[PBEsol] Bi1 K1 Sr1, slab model of the (10-10) surface, ~10 Å thick, outermost Bi replaced by Sb: mean distance to the nearest neighbour = 3.260 Å, height between the outermost atoms = 8.439 Å, distance from a replaced site to the nearest atom of the rest of the film = 3.261 Å